Simulation summary

Q: What does RPBE ΔSCF on r²SCAN+rVV10 geometries give for a surface Ni atom (bonded to 4 Si, and to 2 Si of the adsorbate; 0.2 Å above the adsorbate-free surface's top heavy atom) beside reacted Si2H6 (split into H4Si2 (on Ni) and 2 × H (on Si)) on bare NiSi(010), in the setting Pnma, whose b is the shortest axis (coverage 0.89 per nm²) (remark: its lab check passed, but had no case like this; the thin slab distorts; the surface is metastable, as it has a lower form; other products may be lower)?
A: The binding energy offset of the nickel 2p3/2 photoemission peak from the substrate's own peak is -0.10 eV.